Simulation summary

Sr$_{3}$Al$_{3}$Ge$_{2}$SbO$_{14}$ (space group P321) by DFT-r2SCAN (remark: without LO-TO splitting) → highest Γ-point phonon frequency 879 1/cm